{"compound": "CH3NH2/Ru(0001)", "method": "detailed balance with unit sticking on RPBE//rev-vdW-DF2", "remark": "the same calculation in rev-vdW-DF2 missed its lab check on binding energies", "log10 of the desorption rate constant in s⁻¹ (200 °C)": 10.8, "log10 of the desorption rate constant in s⁻¹ (300 °C)": 11.7, "log10 of the desorption rate constant in s⁻¹ (400 °C)": 12.4}
{"compound": "cyclo[CH(CH2CH3)CH2CH2CH2CH2] adsorbed on Mo(110)", "method": "detailed balance with unit sticking on optB88-vdW//rev-vdW-DF2", "remark": "the same calculation in rev-vdW-DF2 missed its lab check on binding energies", "log10 of the desorption rate constant in s⁻¹ (200 °C)": 7.4, "log10 of the desorption rate constant in s⁻¹ (300 °C)": 9.0, "log10 of the desorption rate constant in s⁻¹ (400 °C)": 10.1}
{"compound": "SiBrI3 on tetragonal MoSi2(112) with Si termination", "method": "detailed balance with unit sticking on optB88-vdW//rev-vdW-DF2", "remark": "the same calculation in rev-vdW-DF2 missed its lab check on binding energies", "log10 of the desorption rate constant in s⁻¹ (200 °C)": 7.8, "log10 of the desorption rate constant in s⁻¹ (300 °C)": 9.4, "log10 of the desorption rate constant in s⁻¹ (400 °C)": 10.5}